DFT results

According to revPBE, the (001) surface of VO2(B) in C2/m (12.3 Å film) has an electronic density of states near the Fermi level (within about 0.2 eV) of 0.439 states/eV per atom, a spin polarization near E$_{F}$ of 99.89 % and a largest local spin magnetic moment μ$_{spin}$ of 1.322 Bohr magnetons.